DFT results

bixbyite In2O3 in Ia-3, Be on In's site, charge +1, spin 1, on the In site with 6 O at a mean 2.19 Å, about C1 symmetry, nucleus: In with 6 O at 2.14 to 2.32 Å, 2.14 Å from the atom with the most spin by DD-PBE0 on HSE06 geometries (remark: a lower, rearranged state exists; the sign means little, as η is near 1) → ¹¹⁵In nuclear quadrupole coupling constant 55.5 MHz
tetragonal rutile tin dioxide, In-for-Sn substitution paired with an In-for-Sn substitution (In_Sn–In_Sn), charge 0, spin 1, about Cs symmetry, nucleus: In with 6 O at 2.07 to 2.23 Å, part of the defect, 2.23 Å from the atom with the most spin by HSE06 → ¹¹⁵In nuclear quadrupole coupling constant -122 MHz, η_Q 0.59, atomic spin population (Voronoi partitioning) -0.004 electrons, local s-channel spin population (PAW-sphere projection) -0.003 electrons, p-orbital spin population in the atom's PAW sphere -0.005 electrons, atomic d spin population ρ_d (PAW sphere) -0.001 electrons